First-principles data

Mn2CrCo6Ge3 (space group C2/m); DFT-PBEsol; mean distance from Mn to its 14 nearest neighbours: 2.627 Å; mean distance from Cr to its 14 nearest neighbours: 2.626 Å
monoclinic Co<sub>6</sub>Cr<sub>2</sub>MnGe<sub>3</sub> (space group C2/m, monoclinic); DFT-PBEsol; mean distance from Mn to its 14 nearest neighbours: 2.626 Å; mean distance from Cr to its 14 nearest neighbours: 2.624 Å